First-principles data

In3Sc4Zn (space group P4/mmm) by DFT (r2SCAN) => magnetic moment per atom 0.0 Bohr magnetons per atom
F6GaNi (space group R-3) by r²SCAN+U => bulk/shear modulus ratio 0.96, longitudinal wave velocity 4.98 km s⁻¹, v_t 3.29 km s⁻¹, average elastic wave velocity v_m 3.60 km s⁻¹, Debye temperature 477 K, amorphous limit of the lattice thermal conductivity 1.3 W/mK